Q: What does LDA give for lanthanum scandium platinum silicide (LaScPtSi2) [I-4m2, No. 119]?
A: The density of states within about 0.2 eV of the Fermi energy is 0.328 states/eV per atom.

Q: What does M11 give for MgPb2SSe2 [Imm2, No. 44] (uniaxial strain ε = -0.75% along [100])?
A: The computed smallest direct gap is 5.906 eV.

Task: estimate the GGA-PBEsol result for alpha-ZnP2 [P43212] (+4.5% shear strain between [001] and [100]) (remark: without LO-TO splitting).
Answer: maximum zone-center phonon frequency (no LO-TO splitting) 476 cm-1

Q: What does HSE give for HfCdAg2Se2Te2 [Fmm2, No. 42]?
A: The computed smallest direct gap is 1.710 eV.

Task: estimate the HSE06+BSE result for calcium hafnium fluoride (CaHfF6) [Fm-3m, No. 225].
Answer: electron–hole binding energy of the lowest direct excitonic state 3.525 eV, lowest optically allowed excitonic transition energy 6.767 eV and refractive index at 589 nm including excitonic effects 1.464

Task: estimate the GGA-PBEsol result for Ta2NbC2Si [I4mm].
Answer: stiffness matrix element C33 316.9 GPa, stiffness matrix element C44 73.03 GPa, ν_VRH 0.281, longitudinal sound speed in the polycrystalline material 5.945 km s⁻¹, transverse acoustic velocity vT in polycrystalline form 3.281 km s⁻¹ and Debye temperature ΘD from the average sound velocity 453.8 K

Task: estimate the AM05 result for intermetallic YScAu [I4mm, No. 107].
Answer: volume per atom 23.3 Å³ per atom

Task: estimate the HSE result for intermetallic CaHfTiPt2 [I-4m2, No. 119].
Answer: stiffness matrix element C33 158.0 GPa, stiffness matrix element C44 35.31 GPa, ν_VRH 0.345, longitudinal sound speed in the polycrystalline material 4.133 km s⁻¹, transverse acoustic velocity vT in polycrystalline form 2.009 km s⁻¹ and Debye temperature ΘD from the average sound velocity 242.0 K

Task: estimate the DD-r2SCANH result for AgTaO3 [Pm-3m].
Answer: computed smallest direct gap 4.050 eV

Q: What does TM give for ScGa2N3 [Immm]?
A: The volume per atom is 10.2 Å³ per atom.

Q: What does HSE give for intermetallic ZrCu5Ga [P4/mmm, No. 123] (remark: doubtful: it relaxed to a cell whose proportions differ from the given one's by over 8%)?
A: The volume per atom is 14.9 Å³ per atom.

Q: What does HSE give for Rb4PI [R-3m, No. 166]?
A: The computed smallest direct gap is 0.588 eV, the Voigt–Reuss–Hill shear modulus is 4.57 GPa, the modulus of elasticity (Hill average) is 11.63 GPa, the stiffness matrix element C11 is 16.58 GPa, the stiffness matrix element C12 is 7.21 GPa and the stiffness matrix element C13 is 4.94 GPa.

Q: What does GGA-PBEsol give for cadmium zinc sulfide (Cd4Zn3S7) [R3m, No. 160] (remark: doubtful)?
A: The ⟨ε∞⟩ is 6.335, the directionally averaged lattice thermal conductivity κL at 300 K is 6.674 W/mK, the phonon thermal conductivity perpendicular to the c-axis at 300 K is 7.181 W/mK, the lattice thermal conductivity in the c direction at 300 K is 5.660 W/mK, the isotopically pure lattice thermal conductivity κ_pure at 300 K, averaged over x, y and z is 6.894 W/mK and the polarization-averaged long-wavelength refractive index is 2.517.

Task: estimate the HSE06+D3(BJ) result for BiSb3S4Te2 [Cm, No. 8] (uniaxial strain ε = -1% along [010]).
Answer: computed band gap 0.94 eV

Task: estimate the Stillinger-Weber (force field) result for cubic zinc(II) selenide (uniaxially strained by +3% along [001], zero transverse strain).
Answer: energy relative to the unstrained structure 6.008 meV atom⁻¹ and uniaxial stress (tension positive) 2.852 GPa

Task: estimate the SCAN+rVV10 result for tungsten vanadium oxide (WVO4) [Imm2, No. 44].
Answer: density of states within about 0.2 eV of the Fermi energy 0.226 states/eV per atom, degree of spin polarisation around EF 32.23 % and largest on-site spin moment 1.892 Bohr magnetons

Task: estimate the GGA-PBEsol result for intermetallic BaMgAu2Ga [I-4m2, No. 119].
Answer: stiffness matrix element C33 78.52 GPa, stiffness matrix element C44 25.68 GPa, intraband plasma frequency ωp (isotropic average) 4.728 eV, free-carrier plasma energy in the ab plane 5.162 eV, ωp ∥ c 3.712 eV and ⟨ρλ⟩ (orientational average) 14.73 10⁻¹⁶ Ω m²

Q: What does HSE give for intermetallic Sc8In2AlGa [Imm2, No. 44]?
A: The computed band gap is 0.00 eV.

Task: estimate the LDA result for intermetallic VGa3 [I4/mmm, No. 139] (remark: doubtful: it includes the strain energy of another functional's geometry).
Answer: E_f -0.20 eV per atom

Q: What does GGA-PBEsol give for magnesium cadmium zinc telluride (Mg2Cd2ZnTe5) [R3m, No. 160]?
A: The lowest zone-center optical phonon frequency (negative if imaginary) is 20.17 cm-1, the directionally averaged lattice thermal conductivity κL at 300 K is 4.289 W/mK, the phonon thermal conductivity perpendicular to the c-axis at 300 K is 4.696 W/mK, the lattice thermal conductivity in the c direction at 300 K is 3.475 W/mK and the isotopically pure lattice thermal conductivity κ_pure at 300 K, averaged over x, y and z is 4.372 W/mK.

Task: estimate the r2SCAN+rVV10 result for Ti6TeSe3 [Amm2, No. 38].
Answer: E_f -0.96 eV per atom

Task: estimate the r²SCAN result for tantalum zinc carbide (Ta2ZnC) [R-3m, No. 166].
Answer: E_f -0.44 eV per atom

Task: estimate the r²SCAN result for Zr4TiV3As4 [C2/m].
Answer: density of states within about 0.4 eV of the Fermi energy 0.498 states/eV per atom, largest normal-mode wavenumber at the simulation cell's Brillouin-zone center 327.8 cm-1 and enthalpy of mixing ΔH_mix from the I4/mmm end members ZrTiAs and ZrVAs -7.287 meV atom⁻¹

Task: estimate the MACE-MPA-0 (machine-learned potential) result for Hf4SnPN2 [P-6m2].
Answer: stiffness matrix element C44 99.75 GPa, ν_VRH 0.293, longitudinal sound speed in the polycrystalline material 4.634 km s⁻¹, transverse acoustic velocity vT in polycrystalline form 2.507 km s⁻¹ and Debye temperature ΘD from the average sound velocity 332.5 K